With r²SCAN, we obtain for TaV₅W₆ (Immm) an imaginary part of the interband dielectric function at 3 eV of 20 and an imaginary part of the interband dielectric function at 5 eV of 23.